Computed values

We ran optPBE-vdW on Mg$_2$ZnAl$_6$ (C2/m) and found that its density of electronic states g(E) within roughly 0.2 eV on either side of the Fermi level is 0.351 states/eV per atom.
When NiAs-type TiS is calculated with DFT-HSE06, the density of electronic states g(E) within roughly 0.2 eV on either side of the Fermi level is 0.350 states/eV per atom and the ⟨v$_F$⟩ is 3.254 10⁵ m/s.
When Hf$_2$ZrCN$_2$ (P3m1) is calculated with HSE12s, the density of electronic states g(E) within roughly 0.2 eV on either side of the Fermi level is 0.223 states/eV per atom.
When Rh$_3$Pd (I4/mmm) is calculated with DFT-r2SCAN, the density of electronic states g(E) within roughly 0.2 eV on either side of the Fermi level is 1.479 states/eV per atom, the ⟨v$_F$⟩ is 3.529 10⁵ m/s, the direction-averaged ω$_p$ is 7.019 eV, the Drude plasma frequency for light polarized in the basal plane is 7.487 eV, the unscreened plasma frequency along c is 5.976 eV and the product of resistivity and electron mean free path, averaged over directions is 4.674 10⁻¹⁶ Ω m².
When Ca$_2$RhPt$_3$ (R$\bar{3}$m) is calculated with DFT-r2SCAN, the density of electronic states g(E) within roughly 0.2 eV on either side of the Fermi level is 0.376 states/eV per atom.
We ran DFT-r2SCAN on Zn$_3$Si (Cmmm) and found that its density of electronic states g(E) within roughly 0.2 eV on either side of the Fermi level is 0.261 states/eV per atom, its ⟨v$_F$⟩ is 13.91 10⁵ m/s, its direction-averaged ω$_p$ is 11.34 eV and its product of resistivity and electron mean free path, averaged over directions is 6.260 10⁻¹⁶ Ω m².
We ran revTPSS on MoNi (Pmma) and found that its density of electronic states g(E) within roughly 0.2 eV on either side of the Fermi level is 0.888 states/eV per atom.
We ran PBEsol+SOC on Mn$_3$HgS$_2$Te$_2$ (P3m1) (remark: not the ground state) and found that its density of electronic states g(E) within roughly 0.2 eV on either side of the Fermi level is 0.399 states/eV per atom, its largest atomic spin magnetic moment is 4.367 Bohr magnetons and its magnitude of the largest atomic orbital magnetic moment is 0.032 Bohr magnetons.
When Ag$_4$Au$_4$Ge (I4/mmm) is calculated with BLYP (remark: doubtful), the density of electronic states g(E) within roughly 0.2 eV on either side of the Fermi level is 0.251 states/eV per atom.
We ran DFT-r2SCAN on ZrHf2Ru3 (P4/mmm) and found that its density of electronic states g(E) within roughly 0.2 eV on either side of the Fermi level is 0.203 states/eV per atom, its direction-averaged ω$_p$ is 4.335 eV, its Drude plasma frequency for light polarized in the basal plane is 4.376 eV, its unscreened plasma frequency along c is 4.251 eV, its product of resistivity and electron mean free path, averaged over directions is 21.06 10⁻¹⁶ Ω m² and its ab-plane ρ × λ is 20.70 10⁻¹⁶ Ω m².
We ran r2SCAN+SOC on Zr$_4$TiAg (P4/mmm) and found that its density of electronic states g(E) within roughly 0.2 eV on either side of the Fermi level is 1.149 states/eV per atom.
We ran DFT-r2SCAN on W$_4$C$_3$ (Cmmm) (lattice fixed to that of V$_4$C$_3$) and found that its density of electronic states g(E) within roughly 0.2 eV on either side of the Fermi level is 0.313 states/eV per atom.
We ran r2SCAN+SOC on Y2Ag2Te (P-6m2) (on the lattice of Y2Cu2Te) and found that its density of electronic states g(E) within roughly 0.2 eV on either side of the Fermi level is 0.504 states/eV per atom.
We ran DFT (LDA) on TiCd$_2$Sn (P4/mmm) (lattice fixed to that of TiAu$_2$Sn) and found that its density of electronic states g(E) within roughly 0.2 eV on either side of the Fermi level is 0.372 states/eV per atom and its ⟨v$_F$⟩ is 5.342 10⁵ m/s.
When Sr$_3$InO (Pm$\bar{3}$m) (-2% (001) biaxial strain) is calculated with DFT-r2SCAN, the density of electronic states g(E) within roughly 0.2 eV on either side of the Fermi level is 0.779 states/eV per atom, the direction-averaged ω$_p$ is 3.009 eV, the Drude plasma frequency for light polarized in the basal plane is 3.236 eV, the unscreened plasma frequency along c is 2.492 eV, the product of resistivity and electron mean free path, averaged over directions is 23.11 10⁻¹⁶ Ω m² and the ab-plane ρ × λ is 19.56 10⁻¹⁶ Ω m².
When LiRhPdZn (F$\bar{4}$3m) is calculated with DFT-HSE06, the density of electronic states g(E) within roughly 0.2 eV on either side of the Fermi level is 0.382 states/eV per atom, the ⟨v$_F$⟩ is 6.878 10⁵ m/s, the modulus of rigidity (Hill average) is 51.35 GPa, the modulus of elasticity (Hill average) is 136.0 GPa, the elastic modulus C$_{11}$ is 171.0 GPa and the elastic modulus C$_{12}$ is 108.1 GPa.
When Ta3Ni2 (I4/mmm) is calculated with DFT-r2SCAN, the density of electronic states g(E) within roughly 0.2 eV on either side of the Fermi level is 0.701 states/eV per atom.
When GaBAsSb (Pmm2) is calculated with DFT-PBEsol, the density of electronic states g(E) within roughly 0.2 eV on either side of the Fermi level is 0.061 states/eV per atom, the modulus of rigidity (Hill average) is 51.15 GPa, the modulus of elasticity (Hill average) is 126.8 GPa, the polycrystalline Poisson's ratio ν (Hill average) is 0.239, the calculated Vickers hardness (empirical relation) is 7.724 GPa and the longitudinal wave velocity of the polycrystalline aggregate is 5.120 km s⁻¹.
When In$_4$AlAs$_2$Bi$_3$ (Imm2) is calculated with SOGGA, the density of electronic states g(E) within roughly 0.2 eV on either side of the Fermi level is 0.064 states/eV per atom.
When La$_6$Al$_2$O (Fm$\bar{3}$m) (-0.75% strain applied along the [110] axis) is calculated with r2SCAN+SOC, the density of electronic states g(E) within roughly 0.2 eV on either side of the Fermi level is 0.907 states/eV per atom, the strain energy per atom is 0.335 meV per atom and the uniaxial stress σ (positive in tension) is -0.501 GPa.
When TiPtPd2 (Cmcm) (on the lattice of TiPtNi2) is calculated with AM05, the density of electronic states g(E) within roughly 0.2 eV on either side of the Fermi level is 0.334 states/eV per atom.
When BaLaGa$_2$Ge$_2$ (P$\bar{3}$m1) is calculated with DFT (LDA), the density of electronic states g(E) within roughly 0.2 eV on either side of the Fermi level is 0.464 states/eV per atom.
We ran optPBE-vdW on YAu5 (F-43m) and found that its density of electronic states g(E) within roughly 0.2 eV on either side of the Fermi level is 0.568 states/eV per atom.
When Y4Sc2C3 (C2/m) is calculated with WC, the density of electronic states g(E) within roughly 0.2 eV on either side of the Fermi level is 0.923 states/eV per atom.
We ran rVV10 on Zr$_3$S$_5$Te (P3m1) (+3% strain applied along the [11$\bar{2}$0] axis) and found that its density of electronic states g(E) within roughly 0.2 eV on either side of the Fermi level is 0.241 states/eV per atom, its strain energy per atom is 6.608 meV per atom and its uniaxial stress σ (positive in tension) is 2.951 GPa.
We ran DFT-r2SCAN on TaNbMo$_2$ (F$\bar{4}$3m) and found that its density of electronic states g(E) within roughly 0.2 eV on either side of the Fermi level is 0.704 states/eV per atom, its ⟨v$_F$⟩ is 6.738 10⁵ m/s, its direction-averaged ω$_p$ is 8.025 eV, its product of resistivity and electron mean free path, averaged over directions is 6.672 10⁻¹⁶ Ω m² and its relative energy E$_{rel}$ (reference: P4/mmm structure) is 79.34 meV per atom.
When CaYTiPt$_2$ (I$\bar{4}$m2) (lattice fixed to that of CaScTiPt$_2$) is calculated with DFT-PBEsol, the density of electronic states g(E) within roughly 0.2 eV on either side of the Fermi level is 0.766 states/eV per atom, the direction-averaged ω$_p$ is 2.774 eV, the Drude plasma frequency for light polarized in the basal plane is 2.842 eV, the unscreened plasma frequency along c is 2.631 eV, the product of resistivity and electron mean free path, averaged over directions is 17.16 10⁻¹⁶ Ω m² and the ab-plane ρ × λ is 16.65 10⁻¹⁶ Ω m².
We ran DFT (LDA) on Ta$_2$MoSe$_4$Te$_2$ (P3m1) and found that its density of electronic states g(E) within roughly 0.2 eV on either side of the Fermi level is 0.689 states/eV per atom.
When Ta$_6$NiPt$_3$ (Amm2) (+0.75% (100) biaxial strain) is calculated with HSE12s, the density of electronic states g(E) within roughly 0.2 eV on either side of the Fermi level is 0.634 states/eV per atom, the strain energy per atom is 2.381 meV per atom and the mean in-plane stress (negative in compression) is 3.046 GPa.
We ran DFT (LDA) on InTlS$_2$ (I4/mcm) and found that its density of electronic states g(E) within roughly 0.2 eV on either side of the Fermi level is 0.227 states/eV per atom.
We ran SCAN on La2InGa3Al4 (Amm2) (+1.6% uniaxial strain along [001]) and found that its density of electronic states g(E) within roughly 0.2 eV on either side of the Fermi level is 0.483 states/eV per atom.
We ran DFT-r2SCAN on W$_2$N (P6$_3$/mmc) (+1.6% (0001) biaxial strain) and found that its density of electronic states g(E) within roughly 0.2 eV on either side of the Fermi level is 0.637 states/eV per atom, its strain energy per atom is 14.23 meV per atom and its mean in-plane stress (negative in compression) is 11.42 GPa.